DFT results

At the r2SCAN level, monoclinic Sn₃HfO₈ (C2/m) (remark: without LO-TO splitting) shows a highest-frequency Γ mode without LO–TO splitting of 770 cm^-1. At the rVV10 level, monoclinic Sn₂O₃ (ditin trioxide) (C2/m) (biaxial ε∥ = -1%, (001) plane) (remark: without LO-TO splitting) shows a highest-frequency Γ mode without LO–TO splitting of 615 cm^-1. According to PBEsol, TiTaMoIr (F-43m) (remark: without LO-TO splitting) has a highest-frequency Γ mode without LO–TO splitting of 250 cm^-1. According to PET-MAD-S 1.6+D3(BJ) (machine-learned potential), FrKBr2 (R-3m) (remark: without LO-TO splitting) has a highest-frequency Γ mode without LO–TO splitting of 113 cm^-1. At the PBEsol level, tetragonal ScZrRh₂ (P4/mmm) (remark: without LO-TO splitting) shows a highest-frequency Γ mode without LO–TO splitting of 272 cm^-1. At the HSE06 level, Sr2SnO4 (Cmce) (at 2.5 GPa) (remark: without LO-TO splitting) shows a highest-frequency Γ mode without LO–TO splitting of 793 cm^-1. At the HSE06 level, NbTiZnIn (P4mm) (remark: without LO-TO splitting) shows a highest-frequency Γ mode without LO–TO splitting of 243 cm^-1. At the BEEF-vdW level, cubic MgHfRuAu (F4̄3m) (remark: without LO-TO splitting) shows a highest-frequency Γ mode without LO–TO splitting of 265 cm^-1. According to r2SCAN, rhombohedral ordered Ga₀.₈Al₀.₂P₀.₆As₀.₄ (R3m) (biaxial ε∥ = -1.5%, (101̄0) plane) (remark: without LO-TO splitting) has a highest-frequency Γ mode without LO–TO splitting of 439 cm^-1. According to HSE12+SOC, cubic HgAl₂ (Fm3̄m) (lattice parameters set to AuAl₂ values) (remark: without LO-TO splitting) has a highest-frequency Γ mode without LO–TO splitting of 292 cm^-1. According to PBEsol, rhombohedral ZnIn₂SiO₆ (R3̄) (remark: without LO-TO splitting) has a highest-frequency Γ mode without LO–TO splitting of 714 cm^-1. At the r2SCAN+D3(BJ)-ATM level, rhombohedral Ca₂ScTaO₆ (R3̄) (remark: without LO-TO splitting) shows a highest-frequency Γ mode without LO–TO splitting of 840 cm^-1.